- rock-salt CsBr (space group Fm-3m), -4.5% equibiaxial strain in (001): PBEsol+D3(BJ) energy relative to the unstrained cell 31.86 meV/atom, mean in-plane stress, positive in tension -3.009 GPa